When MnSiP5 [P1] is calculated with PBEsol, the shear modulus is 109 GPa and the Young's modulus is 260 GPa.